DFT results

| compound | system | theory | remark | result |
|---|---|---|---|---|
| the aqueous cleavage of the W-O bond of WO2(OH)-OWO2OH (a cluster model of WO3) by water | 6 further explicit waters, in pure water, hydrolysis | r2SCAN-D4/SMD//B3LYP-D4 | this method missed its lab check; the change with temperature is unreliable; the metal has fewer neighbors than in many solids, so may react far more easily than its film; the metal may hold too few waters; ωB97M-V's barriers on metals are below measured ones; forms with a further bridge, which can be much lower, were left out | log₁₀(k_TST/s⁻¹) per bond (pure H₂O, 80 °C) 5.2; log₁₀(k_TST/s⁻¹) per bond (pure H₂O, 160 °C) 6.5 |
| α-cristobalite SiO2(101) with 4.9 single silanols per nm² | band of the symmetric Ru-C stretch of CH bonded to two C and Ru (mixed with the skeletal bend at Ru bonded to seven C and O; one mode per cell) at the reacting site after the step O-H* + RuCpEt(CO)2 → O-Ru(C5H5)(CO)2* + C2H6, 1.6 nm² cell | GGA-PBEsol | such values missed their lab check in r2SCAN+rVV10; the product may have lower forms; less sure, as it couples to atoms that were held | harmonic wavenumber 313 cm^-1 |
| interface model of orthorhombic Hf0.5Zr0.5O2(100) on a-SiO2 | O vacancy with added 2 H (charge +2; at the interface; nearest its centre are H at 1.2 Å, O at 1.9 Å and H at 2.1 Å) in a stack | PBEsol on HSE06 geometries | atoms' shifts narrowly missed their lab check; one small model of the interface; the alloy is an ordered stand-in | initial-state shift in the 1s binding energy of one oxygen atom caused by the defect centered 1.9 Å away 2.02 eV; initial-state shift in the 1s binding energy of one oxygen atom caused by the defect centered 2.3 Å away 0.79 eV; initial-state shift in the 3d binding energy of one zirconium atom caused by the defect centered 2.3 Å away 0.83 eV; initial-state shift in the 2p binding energy of one silicon atom caused by the defect centered 2.4 Å away 1.39 eV; defect-induced O 1s core-level binding energy shift (initial-state approximation, mean of 2 atoms at 2.5 Å from the defect centre) 0.56 eV; initial-state shift in the 2p binding energy of one silicon atom caused by the defect centered 2.6 Å away 0.51 eV |
| Al(acac)(CH3)2(ads) → Al(CH3)2(ads) + acac(ads) on Co(0001) | acac: acetylacetonate | harmonic transition-state theory on r2SCAN+rVV10//rev-vdW-DF2 | the same calculation in rev-vdW-DF2 missed its lab check on barriers; its magnetic state may differ from rev-vdW-DF2's; a lower path, on which other bonds change too, may exist; only an estimate, as no saddle converged; further bonds break past the saddle | 200 °C forward rate constant, log10(k/s⁻¹) -1.5; 300 °C forward rate constant, log10(k/s⁻¹) 1.0; 400 °C forward rate constant, log10(k/s⁻¹) 2.7; common logarithm of the rate constant of the back reaction in s⁻¹ per site, at 300 °C and unit coverages 4.7; log10 of the reactive sticking probability at 300 °C -5.9 |
| Zr_Cu substitutional defect at the coincidence interface of θ-CuAl2(001) terminated by Al and two graphene layers | 1 solute per 1.08 nm², 3:20 surface-cell coincidence, twist 15°, graphene strain 3.5% and -0.4% | r2SCAN+rVV10 | not checked against measurements; an idealized interface, with no sites tried inside the graphene; a lower, rearranged form isn't counted | energy of the solute at its most stable segregation site minus that on a substitutional site in bulk CuAl2 -1.25 eV |
| Pb on Sn's site in free-standing monolayer 1T-SnSe2 | - | r2SCAN+rVV10 | the carrier is lower when delocalised; such values missed their lab check | (2+/1+) double donor level above the valence band -0.28 eV; (2+/1+) double donor level below the conduction band 1.39 eV; ε(+2/+1) − E_vac -6.62 eV; (1+/0) donor level above the valence band -0.49 eV; (1+/0) donor level below the conduction band 1.60 eV; ε(+1/0) − E_vac -6.83 eV |
| amorphous In-Zn oxide (In:Zn = 1:2) | O atom (bonded to 1 In and 3 Zn; 3.53 Å from the defect) (the lower in coupling of 2 such) at an O vacancy holding one H (charge +1; as H on metal; the missing O was bonded to 4 Zn; nearest metals Zn at 1.9 Å, Zn at 1.9 Å, Zn at 2.4 Å, Zn at 3.1 Å and Zn at 3.2 Å) | r²SCAN | such values missed their lab check; a learned potential made the glass | ¹⁷O quadrupole coupling constant (C_Q) -1.44 MHz; asymmetry parameter η of the electric field gradient tensor 0.75 |
| I-covered W(110) at a coverage of 10.6 I atoms/nm², starting from the clean surface | reaction I(g) → I(surface), surface area of 0.85 nm² per cell | RPBE//r2SCAN+rVV10 | r2SCAN+rVV10 missed its lab check; a rebuilt layer, which a real surface needn't reach | avg. reaction energy, zero to current coverage -1.71 eV |
| Al2O3/4H-SiC(0001) | O vacancy (charge -2; 1.8 Å into the amorphous Al2O3 from the interface at the C face (000-1) of 4H-SiC; nearest its centre are Al at 1.2 Å, Al at 1.8 Å and Al at 2.0 Å) in a stack | PBEsol on HSE06 geometries | atoms' shifts narrowly missed their lab check; one small model of the interface | initial-state shift in the 2p binding energy of one aluminum atom caused by the defect centered 1.2 Å away -2.26 eV; initial-state shift in the 2p binding energy of one aluminum atom caused by the defect centered 1.8 Å away -1.72 eV; initial-state shift in the 2p binding energy of one aluminum atom caused by the defect centered 2.0 Å away -1.74 eV; change in O 1s binding energy on introducing the defect (initial-state model, single-atom value, 3rd highest among 3 kinds of site 2.5 Å from the defect centre) -1.17 eV; initial-state O 1s core-electron binding energy shift (ΔCEBE) induced by the defect on one atom lying 2.5 Å from its centre, the 2nd of 3 classes at that radius from highest to lowest value -0.71 eV; initial-state ΔBE(O 1s) due to the defect (single atom, highest ΔBE of 3 site types 2.5 Å from defect center) -0.61 eV |
| cleavage of the W–O bond by H3PO4 in water for the WO2(OH)-OWO2OH cluster model of WO3 | with 3 extra explicit water molecules and 1 M etchant, route where the new group first attaches to the metal | LC-ωPBE-D3(BJ)/SMD//B3LYP-D4 | this method missed its lab check; includes the metal's uptake of water; the metal may hold too few waters; forms with a further bridge, which can be much lower, were left out | G(intermediate) − G(separated reactants) at 25 °C (bond intact, new non-aqua ligand on the metal) -55.6 kJ mol⁻¹; G(TS2) − G(separated reactants) for the W–O bond-breaking step at 25 °C -4.7 kJ mol⁻¹; Gibbs free energy change from the separated reactants to the product complex at 25 °C -29.3 kJ mol⁻¹ |
| (2×1)-reconstructed Si(100) surface with each dimer atom capped by a single F | etch step (*Si)2SnF2 → the surface without it + SnF2(g) (SnF2 leaving; once the site has reacted with 1 F2; Sn in place of the reacting Si atom), simulation cell of 1.18 nm² | rev-vdW-DF2//r2SCAN+rVV10 | r2SCAN+rVV10 missed its lab check on barriers; a higher saddle may lie on the way; the product is barely a minimum; the saddle covers only a later part of the step; the saddle covers only part of the step; the saddle may be that of another motion | Ea,rev (from adsorbed products) -0.02 eV |
| amorphous In-Ga-Zn oxide (In:Ga:Zn = 4:1:1) | In atom (bonded to 5 O; 3.44 Å from the defect) at interstitial H (charge +1; as a hydroxyl; nearest metals In at 2.5 Å, In at 2.5 Å, In at 2.8 Å, In at 3.0 Å and In at 3.3 Å) | r²SCAN | such values missed their lab check, which had only other elements; a learned potential made the glass | ¹¹⁵In nuclear quadrupole coupling constant (C_Q) 240 MHz; asymmetry parameter η of the electric field gradient tensor 0.23 |